Calculated properties

With PBEsol+D3(BJ), we obtain for AlGaP$_{2}$ in P$\bar{4}$m2 a ΔE$_{mix}$ vs. F$\bar{4}$3m GaP and F$\bar{4}$3m AlP of 2.959 meV/atom.